According to RPBE on rescaled r2SCAN geometries, Ar trapped at a vacancy of Ti in TiSi₂ (titanium disilicide) [Fddd] (Ar with 4 Ti and 10 Si neighbors, one Si leaving its site to form the antisite Si_Ti) (remark: not checked against measurements; the small cell strains the interstitial, raising its energy) has an Eb of interstitial Ar to the vacancy (no ZPE, Eb > 0 for attraction) of 2.95 eV and an Ar–vacancy binding energy (relative to interstitial Ar, positive for attraction, with r2SCAN ZPE correction) of 2.95 eV. At the harmonic transition-state theory on RPBE//rev-vdW-DF2 level, cyclo[CH(SiH₂)CHCHCHCH]* → (Cp)* + SiH₂* on the Mo/Si-terminated tetragonal MoSi₂(110) surface shows a log10 of the forward rate constant in s⁻¹ at 200 °C of 7.7, a log10 of the forward rate constant in s⁻¹ at 300 °C of 8.8, a log10 of the forward rate constant in s⁻¹ at 400 °C of 9.6 and a common logarithm of the rate constant of the back reaction in s⁻¹ per site, at 300 °C and unit coverages of 8.8. According to RPBE//r2SCAN+rVV10, O-covered InP(110) at a coverage of 4.1 O atoms/nm², starting from the clean surface (surface unit cell of 1.47 nm²) (remark: a rebuilt layer, which a real surface needn't reach; r2SCAN+rVV10 missed its lab check on level shifts) has a shift of the vacuum level from the unmodified surface, relative to the potential deep in the slab of -0.02 eV. At the HSE06 level, a Ca_Ga center in beta-gallium(III) oxide (charge +1, spin 1, on the Ga site with 6 O at a mean 2.00 Å, about C1 symmetry, nucleus: Ca with 6 O at 2.16 to 2.31 Å, part of the defect, 2.31 Å from the atom with the most spin) (remark: the isotropic part lacks core polarization) shows a smallest-magnitude principal value of the ⁴³Ca hyperfine tensor of 0.97 MHz, a ⁴³Ca hyperfine tensor eigenvalue of intermediate absolute value of 1.86 MHz and a largest-magnitude principal value of the ⁴³Ca hyperfine tensor of 2.07 MHz. At the DD-r2SCAN + one-dimensional multiphonon theory with HSE06 coupling level, the Oᵢ–W_In pair in InGaZnO₄ (IGZO) [P2/m] (cation-ordered structure, In site coordinated by 6 O, average distance 2.19 Å, total magnetic moment 0 μB for q = +1 and 1 μB for q = 0, metastable configuration for q = +1) (remark: other routes probably dominate; such values missed their lab check badly, and real capture can be far faster) shows a direct multiphonon electron capture cross-section at room temperature, charge state +1 of 1.3e-13 cm². According to RPBE//r2SCAN+rVV10, the reaction 1/2 Cl2(g) → Cl(surface) on Cl-covered ZrN(100) at a coverage of 1.2 Cl atoms/nm², starting from the clean surface (surface unit cell of 0.84 nm²) (remark: not checked against measurements) has a coverage-averaged reaction energy, 0 → this coverage of -2.94 eV. According to r2SCAN, a Si vacancy near the interface of pseudomorphic Ge on Si(001) (4.8 Å into the Si from interface 1, at a site bonded to 4 Si, Fermi level at the VBM of Ge, against Si) (remark: one site in one model; not checked against measurements) has a defect formation energy E_f for q = 0 of 3.93 eV, a defect formation energy E_f for q = -1 of 3.57 eV and a defect formation energy E_f for q = -2 of 3.31 eV. At the LAK on r2SCAN geometries level, an In atom (bonded to 5 O; to 6 O without the defect; 3.36 Å from the defect) at interstitial H (charge -1; as a hydroxyl; nearest metals Ga at 2.4 Å, In at 2.5 Å, Ga at 2.5 Å, Zn at 2.6 Å and Zn at 2.6 Å) in amorphous 5:1:6 indium-gallium-zinc oxide (remark: such values missed their lab check, which had only other elements; a learned potential made the glass; it may ionize in a larger cell; metals trap two of the electrons, and in HSE06 such forms are almost never as stable as charge +1; includes a lasting rearrangement of the glass) shows a ¹¹⁵In C_Q of 181 MHz. At the RPBE on rescaled r2SCAN geometries level, a free-standing 1.07 nm diameter [0001] nanowire of Ti [P63/mmc] (24 atoms per repeat) (remark: functionals differ widely on its moments) shows a N(EF) of 1.03 states/(eV atom). According to r2SCAN ΔSCF on r2SCAN+rVV10 geometries, a C atom (bonded to H and 2 C, and to Ir of the surface; one of 2 alike) of intact adsorbed Pt(MeCp)Me3 on bare Ir(111) (coverage 0.98 per nm²) (remark: not checked against measurements) has a core-level C 1s binding-energy shift (relative to C bonded to H, 2 C and Pt in gaseous Pt(MeCp)Me3, a mean over 2 such atoms, after adding the adsorbate-free surface's work function) of -0.69 eV, an initial-state part of the C 1s shift (relative to C bonded to H, 2 C and Pt in gaseous Pt(MeCp)Me3, a mean over 2 such atoms, after adding the adsorbate-free surface's work function) of 1.67 eV and a final-state (screening) part of the C 1s shift (relative to C bonded to H, 2 C and Pt in gaseous Pt(MeCp)Me3, a mean over 2 such atoms, after adding the adsorbate-free surface's work function) of -2.36 eV. According to r2SCAN+rVV10, a polar Pca2_1 Hf₀.₅Zr₀.₅O₂(111) slab between the (0001) faces of two ruthenium electrodes shorted together (film 6 cation planes thick, ordered alloying, hcp Ru at the film's in-plane lattice constant, sharp monodomain, cubic fluorite reference for P, Nb monolayer substituting the top electrode's film-side first plane, polarization pointing from the bottom interface toward the top) (remark: the same calculation in HSE06 missed its lab check; the film became distorted at an interface) has an electron barrier Φe at the interface with negative bound polarization charge of 1.76 eV, a conduction-band offset from the electrode Fermi level (P toward the interface) of 1.21 eV, a p-type Schottky barrier with polarisation pointing away from the interface of 2.83 eV and a Schottky barrier for holes ΦBp (P toward the contact) of 3.38 eV. At the optB88-vdW//rev-vdW-DF2 level, the reaction CuI* → Cu* + I* on Al-terminated θ-CuAl2(001) precovered with 6.8 I per nm² (1.46 nm² surface supercell) (remark: the same calculation in rev-vdW-DF2 missed its lab check on clean surfaces' barriers; the saddle has no imaginary mode on a rigid slab; the surface itself rearranges; the saddle is mainly another motion than the bond's breaking; a reactant or product has no intact minimum) shows an ETS relative to the gas-phase reactant of -1.89 eV and an ETS(covered) − ETS(clean), both relative to the gas phase of 1.01 eV. According to r2SCAN, the recoil ejection of MoBr from the surface of (110)-oriented molybdenum with 7.2 × 10¹⁴ bromine atoms/cm² added to its bare surface (whole MoBr group kicked away from the surface along its normal, ligands shared with neighbours included, 10 Mo-Mo, 1 Mo-Br and 2 Br-Mo surface bonds, Mo 2.07 Å below the topmost atom, 0.84 nm² slab cell at 0 K) (remark: this method missed its lab check on differences between elements' cohesive energies) has an energy to remove a neutral MoBr fragment to infinity without any relaxation of 8.11 eV. At the r2SCAN ΔSCF on HSE06 geometries level, a Hf atom (bonded to 6 O at 2.01 to 2.81 Å; 2.0 Å from the defect's centre; 4.8 Å into the amorphous HfO2 from the other interface) at an O vacancy (charge 0; 5.5 Å into the amorphous HfO2 from the interface) in a stack of amorphous HfO2 on amorphous SiO2 (remark: atoms' shifts narrowly missed their lab check; one small model of the interface; the frozen core made Hf's shifts 21% too large in test molecules) shows a Hf 4f BE shift (reference: mean peak position inside the amorphous HfO₂, defect absent) of -1.16 eV. According to PBEsol on r2SCAN geometries, an extra Y atom in amorphous phosphosilicate with eight Si per P (total charge +1, EF halfway between the band edges, sample mean over cells with the metal at each cell's lowest-energy site) (remark: not checked against measurements; the glass is a bond-switching model) has a dissolution energy relative to bulk Y of -3.32 eV and a solution energy relative to a free Y atom of -7.93 eV. At the LAK on r2SCAN geometries level, an O atom (neighbours Ga at 1.85 Å (which has 4 O), Ga at 1.86 Å (3 O), Zn at 1.91 Å (4 O); 2.82 Å from the defect) at an O vacancy holding one H (charge 0; as H on metal; the missing O was bonded to 1 Ga and 2 Zn; nearest metals Ga at 1.7 Å, Zn at 2.0 Å, Zn at 2.1 Å, Ga at 2.9 Å and Zn at 3.3 Å) in amorphous oxide of Ga and Zn in the atomic ratio 1:1 (remark: not checked against measurements; a learned potential made the glass; it may ionize in a larger cell; this form is never the stable one in HSE06) shows an A_iso(¹⁷O) of -90.0 MHz, a principal ¹⁷O hyperfine coupling constant of smallest magnitude of -84.0 MHz, an intermediate-magnitude principal value of the ¹⁷O hyperfine tensor of -84.0 MHz and a ¹⁷O hyperfine tensor eigenvalue of greatest magnitude of -102 MHz. According to DD-PBE0 on HSE06 geometries, the V_O–Sr_Zr pair in m-zirconium dioxide (charge +1, spin 1/2, on the O site with 3 Zr at a mean 2.09 Å, about C1 symmetry, nucleus: O with 4 Zr at 2.17 to 2.27 Å, 2.82 Å from the atom with the most spin) (remark: this charge is never the stable one) has an isotropic part of the ¹⁷O hyperfine tensor of -3.91 MHz, an anisotropic ¹⁷O hyperfine coupling constant b (A∥ = a + 2b) of -3.69 MHz, a ¹⁷O quadrupolar coupling constant CQ of -0.87 MHz and a Voronoi atomic spin population ρ of 0.020 electrons. According to transition-state theory on r2SCAN on r2SCAN+rVV10 geometries, one NO molecule in vitreous TiSi₂O₆ (remark: not checked against measurements; a learned potential made the glass; the search can miss sites where the gas takes an electron or reacts; may hold only below about 10^5 Pa; uncertain by an order of magnitude or more; a real film may be far more permeable; in some cells the top is approximate, as no saddle converged) has a median log10 gas permeability over 5 cells (mol·m⁻¹·s⁻¹·Pa⁻¹, dilute limit, 25 °C) of -32.9. According to rev-vdW-DF2, the band of the bend of SH bonded to Hf (one mode per cell) at the reacting site after the step O-HfI3* + H2S → O-HfI2(SH)* + HI (earlier: HfI4 binds at O-H and loses I as HI) on α-cristobalite SiO2(101) with 4.9 single silanols per nm² (1.6 nm² cell) (remark: not checked against measurements; the product may have lower forms) has an infrared band strength per cell for out-of-plane polarisation of 0.9 km/mol. According to HSE06, the Hᵢ–Zr_Al pair in alpha-aluminum oxide [R3̄c] (charge -2, spin 1, about C3 symmetry, nucleus: Al with 6 O at 1.81 to 1.99 Å, 3.64 Å from the atom with the most spin, mean of 3 alike) has a ²⁷Al CQ of -4.91 MHz, a nuclear quadrupole coupling asymmetry η of 0.52, a Voronoi atomic spin population ρ of 0.003 electrons, a PAW-sphere s spin population of the atom of 0.002 electrons and an atomic p spin population ρp (PAW sphere) of 0.001 electrons. At the r2SCAN level, vacancy-mediated Nb diffusion in VN (vanadium mononitride) [P6̄m2] (substituting for V, as a complex with a vacant V site) (remark: this method missed its lab check) shows a Q at fixed vacancy concentration of 2.26 eV. At the rev-vdW-DF2//r2SCAN+rVV10 level, the reaction Sn(dmae)2* + 2 F* → Sn vacancy + SnF2(dmae)2(g) (dmae = 2-dimethylaminoethoxide) at a top Sn atom (originally bonded to 5 O and 1 F) on fluorinated (110) face of rutile-phase SnO₂ carrying 9.3 fluorine atoms per square nanometer (surface unit cell of 1.29 nm²) (remark: not checked against measurements; a ligand is more a radical than an anion; a state may be metastable; its electronic state is in doubt; sensitive to the slab's thickness) shows an energy to desorb the etch product of 2.93 eV. According to DD-PBE0 on HSE06 geometries, Mn on C's site in cubic diamond (C) (charge +1, spin 1, about C3v symmetry, nucleus: C with 4 C at 1.54 Å, 3.56 Å from the atom with the most spin, mean of 6 alike) has a carbon-13 contact hyperfine coupling of 0.22 MHz, a b(¹³C) (where A∥ = a + 2b) of 0.50 MHz and a Voronoi atomic spin population ρ of 0.000 electrons. At the r2SCAN level, interstitial N next to interstitial N in wurtzite AlN [P63mc] (charge +1, C1 symmetry, local vibrational mode: the 3rd highest of 3, shared by the defect's N and N) shows a fraction of the mode's kinetic energy on the other of the two defect N atoms of 0.46, a fractional contribution to the kinetic energy of the mode from one nitrogen atom located 1.40 Å from the defect nitrogen of 0.34, a mode kinetic energy fraction on one of the two defect N atoms of 0.16 and an angle between the c axis and the displacement of the other of the two N atoms in the defect of 55 °.